Calculations on an As vacancy decorated with 2 H near the interface of Al₂O₃ on an Ga-terminated GaAs(001) substrate (1.7 Å from interface 1 into the GaAs, whose upper (001) face is cation-terminated and abuts Al₂O₃) with HISS (remark: one site in one model; includes a wider rearrangement of the stack; not checked against measurements) yield a −ΔE for the capture of 2 free H atoms, with q = -1 before and after capture of 6.55 eV.
Calculations on an O vacancy with added 2 H near the interface of amorphous HfO2 on amorphous SiO2 (5.5 Å into the amorphous SiO2 from interface 1) with r2SCAN meta-GGA (remark: one site in one model; not checked against measurements) yield a −ΔE for the capture of 2 free H atoms, with q = +1 before and after capture of 4.14 eV, a −ΔE for the capture of 2 free H atoms, with q = 0 before and after capture of 4.47 eV, an energy required to remove 2 H as free atoms, with EF at the mid-gap of amorphous HfO₂ of 4.47 eV and an energy required to remove 2 H as free atoms, with EF at the CBM of amorphous HfO₂ of 4.47 eV.
With HSE06 hybrid DFT, we obtain for a Si vacancy with added 2 H near the interface of Si2N2O on Si(001) (3.5 Å into the Si from interface 1) (remark: one site in one model; a broken-symmetry spin state; an unsure charge correction; not checked against measurements) a −ΔE for the capture of 2 free H atoms, with q = +1 before and after capture of 7.74 eV, an Eb(2 H), free-atom reference, positive if bound, EF at EV(Si) of 7.85 eV and an Eb relative to 2 isolated H atoms (Eb > 0 if bound), EF at midgap of Si of 7.24 eV.
Calculations on an O vacancy with added 2 H near the interface of amorphous La2O3 on amorphous SiO2 (0.5 Å into the amorphous La2O3 from interface 1) with HISS (remark: one site in one model; its depth differs with its charge; not checked against measurements) yield a −ΔE for the capture of 2 free H atoms, with q = 0 before and after capture of 5.20 eV and an energy required to remove 2 H as free atoms, with EF at the CBM of amorphous La₂O₃ of 5.20 eV.
Calculations on a Ga vacancy with added 2 H near the interface of pseudomorphic Al0.25Ga0.75N on GaN(0001) (4.2 Å into the Al0.25Ga0.75N from interface 1, the Ga face, (0001), of GaN against Al0.25Ga0.75N) with HSE06 hybrid DFT (remark: one site in one model; a broken-symmetry spin state; not checked against measurements) yield a −ΔE for the capture of 2 free H atoms, with q = +1 before and after capture of 9.46 eV.
With HSE06 hybrid DFT, we obtain for V_O with 2 added H near the a-Al₂O₃/a-SiO₂ interface (5.2 Å deep in a-Al₂O₃, measured from interface 1) (remark: one site in one model; includes a wider rearrangement of the stack; the passivant doesn't stay bonded at the defect; not checked against measurements) a −ΔE for the capture of 2 free H atoms, with q = +1 before and after capture of 3.73 eV.
Calculations on an O vacancy with added 2 H near the interface of SiO2 on the polar faces of 4H-SiC (5.0 Å into the a-SiO₂ from interface 1, (0001) Si face of 4H-SiC in contact with SiO₂) with HSE06 hybrid DFT (remark: one site in one model; not checked against measurements) yield a −ΔE for the capture of 2 free H atoms, with q = 0 before and after capture of 6.00 eV, a binding energy (positive if bound) relative to 2 free H atoms (Fermi level at the VBM of 4H-SiC) of 6.00 eV, a binding energy (positive if bound) relative to 2 free H atoms (Fermi level at mid-gap of 4H-SiC) of 6.00 eV and a binding energy (positive if bound) relative to 2 free H atoms (Fermi level at the CBM of 4H-SiC) of 6.00 eV.
With r2SCAN meta-GGA, we obtain for a Ge vacancy with added 2 H near the interface of pseudomorphic Si0.5Ge0.5 on Si(001) (in the Si₀.₅Ge₀.₅, 3.5 Å away from interface 1) (remark: one site in one model; not checked against measurements) a −ΔE for the capture of 2 free H atoms, with q = -1 before and after capture of 5.81 eV, a −ΔE for the capture of 2 free H atoms, with q = -2 before and after capture of 5.10 eV, an energy to remove 2 H atoms to the free-atom limit, Fermi level at the Si₀.₅Ge₀.₅ midgap of 5.80 eV and a binding energy of 2 H atoms with respect to free atoms, positive for bound, Fermi level at the Si₀.₅Ge₀.₅ conduction-band edge of 5.59 eV.